Crystal, Symmetry, System, Theory, Remark, Mean electron mass [m_e], expt.
zinc-blende AlP, -, +1% uniaxial strain parallel to [001], GLLB-SC, -, 0.33, -
antifluorite Li₂Se, Fm3̄m, -, r2SCAN+SOC, -, 0.37, -
In₂AlN₃, P3m1, -, AM05, -, 0.07, -
CuGaS₂, R3̄m, -, DFT-PBEsol, -, 0.30, CuGaS2 (I-42d): electron mass = 0.13 m_e (phase-shift-difference)
Ga₂AlN₃, P3m1, -, DFT-PBEsol, -, 0.20, -
NaAgBr2, P4/mmm, -, AM05, -, 0.22, -
NaNCO, R3m, (0001)-plane biaxial strain: -1%, optB88-vdW, -, 0.64, -
CaMg₂As₂, P3̄m1, -, DFT-PBE, -, 0.37, -
BeMoO₄, I4̄, -, DFT-PBE, doubtful, 3.30, -
AgPN2, I-42d, -, DFT-PBEsol, -, 0.46, -
B1 NaCl, -, -, DFT-r2SCAN, -, 0.40, -
BN, F4̄3m, (110)-plane biaxial strain: -1%, GFN1-xTB (tight binding), -, 0.85, -
cubic BP, -, (001)-plane biaxial strain: -1.2%, DFT-PBEsol, -, 0.31, "unstrained BP (zincblende, F-43m): electron mass = 0.67 m_e (300 K)"
AlBP₂, P3m1, (112̄0)-plane biaxial strain: +1%, DFT-r2SCAN, -, 0.29, -
hexagonal Na₃Sb, -, -, DFT-PBE, -, 0.06, -
AgNO₃, R3̄c, -, GLLB-SC, doubtful, 4.17, -
NaI, Fm-3m, at 1 GPa, DFT-PBE, -, 0.27, -
MgTe, Cmc2₁, -, GLLB-SC, -, 0.21, -
zinc-blende CdTe, F4̄3m, (001)-plane biaxial strain: -2.4%, DFT-r2SCAN, -, 0.09, "unstrained CdTe (cubic, F-43m): electron mass = 0.096 m_e"
ScInN₂, R3m, external pressure of 2.5 GPa, DFT-PBEsol, -, 0.20, -
Na7LiS4, P-43m, -, DFT-PBEsol, -, 0.29, -
ZnH₂O₂, P3̄m1, -, GLLB-SC, -, 0.39, -
CsK₂P, Fm3̄m, -, MS2, doubtful, 0.40, -
zinc-blende AlSb, -, shear strain of +3.6% between the [001] and [110] directions, DFT-PBE, -, 0.16, "unstrained AlSb (zincblende, F-43m): electron mass = 0.39 m_e (X minimum)"